Crystal	Method	Remark	Result
a-Sn0.73Al0.27O1.87	r2SCAN+rVV10	a learned potential made the glass	c_v (harmonic, 500 K) 0.506 J/(g K); c_v (harmonic, 600 K) 0.526 J/(g K)
amorphous Si12Te82Se6	r2SCAN+rVV10	a learned potential made the glass	c_v (harmonic, 100 K) 0.172 J/(g K); c_v (harmonic, 150 K) 0.192 J/(g K); c_v (harmonic, 200 K) 0.203 J/(g K); c_v (harmonic, 250 K) 0.208 J/(g K); c_v (harmonic, 300 K) 0.212 J/(g K); c_v (harmonic, 400 K) 0.216 J/(g K)
amorphous aluminum zirconium oxynitride (Zr/(Al+Zr) = 0.09, N/(N+O) = 0.41)	r2SCAN+rVV10	a learned potential made the glass	c_v (harmonic, 100 K) 0.193 J/(g K); c_v (harmonic, 150 K) 0.350 J/(g K); c_v (harmonic, 200 K) 0.491 J/(g K); c_v (harmonic, 250 K) 0.608 J/(g K); c_v (harmonic, 300 K) 0.701 J/(g K); c_v (harmonic, 400 K) 0.830 J/(g K)
a-Al0.69Si0.31O1.66	r2SCAN+rVV10	a learned potential made the glass	c_v (harmonic, 500 K) 1.00 J/(g K); c_v (harmonic, 600 K) 1.06 J/(g K)
amorphous Co75B20W5	DFT-r2SCAN	a learned potential made the glass	c_v (harmonic, 500 K) 0.423 J/(g K); c_v (harmonic, 600 K) 0.431 J/(g K)
a-Zn0.67Sn0.33Ox	r2SCAN+rVV10	a learned potential made the glass	c_v (harmonic, 100 K) 0.199 J/(g K); c_v (harmonic, 150 K) 0.288 J/(g K); c_v (harmonic, 200 K) 0.355 J/(g K); c_v (harmonic, 250 K) 0.404 J/(g K); c_v (harmonic, 300 K) 0.439 J/(g K); c_v (harmonic, 400 K) 0.482 J/(g K)
amorphous C86H14 at 2.292 g/cm³	r2SCAN+rVV10	a learned potential made the glass	c_v (harmonic, 500 K) 1.36 J/(g K); c_v (harmonic, 600 K) 1.55 J/(g K)
amorphous silicon zirconium calcium oxynitride (Zr/(Si+Zr+Ca) = 0.2, Ca/(Si+Zr+Ca) = 0.07, N/(N+O) = 0.42)	r2SCAN+rVV10	a learned potential made the glass	c_v (harmonic, 500 K) 0.792 J/(g K); c_v (harmonic, 600 K) 0.840 J/(g K)